First-principles data

[BLYP] Ni2InSn in P-6m2 (remark: doubtful: it includes the strain energy of another functional's geometry): enthalpy of mixing ΔH_mix from the P63/mmc end members NiSn and NiIn = -1.738 meV atom⁻¹
[BEEF-vdW] Ni3InSn2 in R32 (remark: doubtful): enthalpy of mixing ΔH_mix from the P63/mmc end members NiSn and NiIn = -4.539 meV atom⁻¹
[r2SCAN meta-GGA] Ni6InSn5 in R32 (remark: doubtful): enthalpy of mixing ΔH_mix from the P63/mmc end members NiSn and NiIn = -7.079 meV atom⁻¹